FrBePO₄ (#62)
functional: DFT-r2SCAN
occupation n_3p per P atom: 1.1
centre of gravity of the occupied P 3p states with respect to the top of the valence band: -5.43 eV
occupation n_2p per O atom: 5.1
centre of gravity of the occupied O 2p states with respect to the top of the valence band: -2.88 eV

stoiberite (Cu₅V₂O₁₀)
functional: DFT-r2SCAN
band gap pressure coefficient: -39.7 meV/GPa
theoretical V(dE_g/dV): 2.14 eV
slope of ln(magnetic moment) vs. ln(volume): 0.12
incompressibility K: 53.9 GPa